First-principles data

When trigonal B7AlN4P4 (P3m1) is calculated with PET-OMat-S (machine-learned potential), the arithmetic mean of the Voigt and Reuss shear moduli is 105.2 GPa, the modulus of elasticity (Hill average) is 267.7 GPa, the stiffness matrix element C11 is 333.2 GPa, the stiffness matrix element C12 is 132.4 GPa, the stiffness matrix element C13 is 77.30 GPa and the stiffness matrix element C33 is 544.5 GPa.
We ran PET-OMAD-S (machine-learned potential) on monoclinic MgZnCd2Te4 (Pm) and found that its arithmetic mean of the Voigt and Reuss shear moduli is 14.50 GPa, its modulus of elasticity (Hill average) is 38.83 GPa, its highest zone-center phonon frequency of the computed cell is 256.8 cm⁻¹, its enthalpy of mixing ΔH_mix from the Pmc21 end members MgCdTe2 and ZnCdTe2 is 5.118 meV per atom, its Voigt-Reuss-Hill Poisson ratio ν_VRH is 0.339 and its polycrystalline P-wave velocity is 3.355 km/s.